{"compound": "Pb2ZrTiO6", "space_group": "R3m", "system": "Cd on Ti's site", "method": "DD-RSH-CAM", "remark": "this charge state isn't settled", "nearest-neighbour Cd–O distance, charge state +2 [Å]": 2.13, "off-center displacement of Cd (charge state +2) [Å]": 0.12, "nearest-neighbour Cd–O distance, charge state -2 [Å]": 2.15, "off-center displacement of Cd (charge state -2) [Å]": 0.05}
{"compound": "magnesium monoxide", "system": "N substitutional on O, zero net charge, N↑ − N↓ = 1", "method": "r2SCAN + T-matrix", "remark": "not checked against measurements; leaves out scattering by the defect's spin or reorientation; the change in the bonds probably reaches beyond the atoms calculated", "lowest frequency of resonant phonon scattering, identified from phase shifts, sharp or broad [THz]": 11}
{"compound": "hydrogen-covered (100) face of Si₀.₅Ge₀.₅ (2×1 phase, one H bound to each dimer atom)", "system": "band of the wag of CH2 bonded to C and N (3 modes per cell) at the reacting site after the step Si-H* + Hf(NEtMe)4 → Si-Hf(NEtMe)3* + HNEtMe, cell area 1.2 nm²", "method": "r2SCAN+rVV10", "remark": "one random arrangement of the alloy; the product may have lower forms", "lower end of the band's harmonic frequency range [cm-1]": 1360, "position of the band's highest-lying mode in the harmonic approximation [cm-1]": 1368}
{"compound": "breaking of the W-O bond in a cluster model of WO₃, WO₂(OH)-OWO₂OH, on reaction with OH⁻ in the aqueous phase", "system": "microsolvated by 3 additional H2O, c(etchant) = 1 mol/L, bond hydrolysis", "method": "r2SCAN-D4/SMD//B3LYP-D4", "remark": "this method missed its lab check; the vibrations don't confirm a saddle; the metal has fewer neighbors than in many solids, so may react far more easily than its film; the metal may hold too few waters; ωB97M-V's barriers on metals are below measured ones; forms with a further bridge, which can be much lower, were left out", "activation free energy at 25 °C (largest rise from the reactants or any earlier minimum) [kJ/mol]": 34.9, "decadic logarithm of the Eyring–Polanyi rate per bond in s⁻¹ at 25 °C with etchant at 1 mol dm⁻³": 6.7}
{"compound": "chlorine transfer from cyclo[C(CH₂CH₃)(SiCl₂)CHCHCHCH]* to the Ni/Si-terminated NiSi(010) surface (axes b < a < c), giving cyclo[C(CH₂CH₃)(SiCl)CHCHCHCH]* + Cl*", "method": "harmonic transition-state theory on rev-vdW-DF2", "remark": "this method missed its lab check on barriers; the saddle has no imaginary mode on a rigid slab", "200 °C forward rate constant, log10(k/s⁻¹)": 9.3, "300 °C forward rate constant, log10(k/s⁻¹)": 9.9, "400 °C forward rate constant, log10(k/s⁻¹)": 10.3, "log10 of the reverse rate coefficient in s⁻¹ per surface site at 300 °C, for unit coverages of the reacting species": 8.5}
{"compound": "magnesium difluoride", "space_group": "#136", "system": "rutile-type, pulled along [001] with all other stress components at zero", "method": "r2SCAN", "true stress at 1% elongation [GPa]": 1.74, "true stress at 2.5% elongation [GPa]": 4.19, "true stress at 5% elongation [GPa]": 7.95, "true stress at 7.5% elongation [GPa]": 11.3, "true stress at 10% elongation [GPa]": 14.2, "true stress at 12.5% elongation [GPa]": 16.6}
{"compound": "hydroxylated (101) face of α-cristobalite SiO₂ with 4.9 OH nm⁻² present as single silanols", "system": "band of the symmetric W-F stretch of F bonded to W (one mode per cell) at the reacting site after the step O-SiMe3* + WF6 → O-WF5* + SiMe3F (earlier: SiMe3(NMe2) binds at O-H and loses NMe2 as HNMe2), cell area 1.6 nm²", "method": "rev-vdW-DF2", "remark": "such values missed their lab check in r2SCAN+rVV10; the product may have lower forms; less sure, as it couples to atoms that were held", "ν̃_harm [cm-1]": 701}
{"compound": "OOH adsorbate on Ru(0001) precovered with ethylcyclopentadienyl at an areal density of 1.9 nm⁻²", "system": "surface cell area 1.59 nm²", "method": "RPBE//rev-vdW-DF2", "remark": "the same calculation in rev-vdW-DF2 missed its lab check on clean surfaces; an adsorbed state may be short-lived", "formation energy w.r.t. H₂O(g) + H₂(g) [eV]": 3.56}
{"compound": "an N vacancy with added H near the interface of Al2SiO5 on GaN(0001)", "system": "1.5 Å into the GaN from interface 1, the Ga face, (0001), of GaN against Al2SiO5", "method": "HSE06", "remark": "one site in one model; the defect moves or rebonds away from this site; includes a wider rearrangement of the stack; the passivant doesn't stay bonded at the defect; its depth differs with its charge; not checked against measurements", "reaction energy ΔE of passivation by atom exchange with H₂ molecules, for a Fermi level in the middle of the GaN band gap (ΔE < 0 if exothermic) [eV]": 0.42}
{"compound": "amorphous Ga₂O₃ (a-Ga₂O₃)", "system": "Ga atom (bonded to 4 O; 3.00 Å from the defect) at an O vacancy holding one H (charge -1; as H on metal; the missing O was bonded to 3 Ga; nearest metals Ga at 1.9 Å, Ga at 1.9 Å, Ga at 2.0 Å, Ga at 2.6 Å and Ga at 3.2 Å)", "method": "LAK on r2SCAN geometries", "remark": "such values missed their lab check; a learned potential made the glass; metals trap two of the electrons", "C_Q(⁷¹Ga) [MHz]": 18.6}
{"compound": "amorphous mixed oxide of indium, gallium and zinc in the atomic proportions 3:1:1", "system": "O atom (bonded to 3 In and 1 Zn; 2.73 Å from the defect) at interstitial H (charge -1; as H on metal; nearest metals In at 1.8 Å, In at 2.3 Å, In at 2.7 Å, In at 3.0 Å and Ga at 3.2 Å)", "method": "r2SCAN", "remark": "not checked against measurements; a learned potential made the glass; usually not the lowest form at this charge; without the cell's charged background, about 0.2 eV higher per unit of positive charge; with the core hole its sign may differ", "initial-state chemical shift of the O 1s binding energy from its mean in the defect-free film [eV]": 0.41, "O 1s binding energy shift in the initial-state approximation, relative to the same atom without the defect [eV]": -0.12}
{"compound": "pristine α-Al₂O₃(11̄02)", "system": "ordered monolayer of the sulfonic acid C12H26O3S (R-SO3H → RSO3* + H*, R = dodecyl, H* on a surface anion), molecular coverage 2.74 nm⁻², 2 per periodic cell", "method": "optB88-vdW on rev-vdW-DF2 geometries", "remark": "not checked against measurements", "per-molecule reaction energy ΔEr (from the uncoated surface and gaseous reactant, ΔEr < 0 favorable) [eV]": -4.73}
{"compound": "tetragonal SrTiO3", "space_group": "I4/mcm", "system": "Cu on Ti's site, net spin 2 μB at charge -1 and 1 μB at charge -2", "method": "HISS", "remark": "depends on the cell's size; may include a distortion of the host itself; such values missed their lab check", "E_rel (q = -1, from the q = -2 geometry) [eV]": 1.05, "Huang–Rhys factor S for relaxation in charge state -1 from the geometry of charge state -2": 29, "energy of the effective phonon mode at charge -1, 1D configuration coordinate for the -1/-2 transition [meV]": 29, "E_rel (q = -2, from the q = -1 geometry) [eV]": 1.10, "Huang–Rhys factor S for relaxation in charge state -2 from the geometry of charge state -1": 29, "energy of the effective phonon mode at charge -2, 1D configuration coordinate for the -1/-2 transition [meV]": 31}
{"compound": "CaF2", "space_group": "Fm-3m", "system": "Ti migration by the vacancy mechanism, path: the lowest for long-range travel, on Ca's site, paired with a vacancy of Ca, charge 0", "method": "PBEsol", "remark": "a rival form or path lies close; not checked against measurements", "volume of migration, defined as +∂Em/∂p [Å3]": 7.9, "biaxial strain sensitivity of the activation energy for migration, (001) plane, tension positive, signed minimum over orientations [meV/%]": -100, "maximum ∂Em/∂ε_biax over orientations, (001) plane, tensile strain positive [meV/%]": 4, "lower limit over orientations of the slope of hopping barrier versus tensile strain, uniaxial loading along [110] [meV/%]": -77, "largest (most positive) strain coefficient of the migration energy among orientations, under uniaxial tension along [110] [meV/%]": 80}
{"compound": "TaN(100) (cubic, clean, distorted)", "system": "surface Ta atom (bonded to 5 N, and to Cl of the adsorbate; 0.7 Å below the adsorbate-free surface's top heavy atom; one of 2 alike) beside intact adsorbed MoOCl4, adsorbed at a surface density of 0.65 × 10¹⁴ per cm²", "method": "r2SCAN ΔSCF on r2SCAN+rVV10 geometries", "remark": "its lab check passed, but had no case like this; the thin slab distorts; the surface is metastable, as it has a lower form; partly dissociated, with a bond stretched by over 18%; the slab is probably too thin, so it may be 0.4 eV off; its calibration, in a metal, may not carry over; at best metastable, as a reacted form is lower", "Ta 4f7/2 BE (vs. EF, one-point calibration to experiment) [eV]": 24.10}
{"compound": "bare Co(0001)", "system": "C atom (bonded to H and 2 C, and to Co of the surface; one of 4 alike) of intact adsorbed CoCp2, coverage 1.19 per nm²", "method": "PBEsol ΔSCF on r2SCAN+rVV10 geometries", "remark": "not checked against measurements; partly dissociated, with a bond stretched by over 18%; at best metastable, as a reacted form is lower", "XPS chemical shift of C 1s vs. C bonded to 4 H in CH₄(g) (adsorbate-free surface work function added) [eV]": -1.84}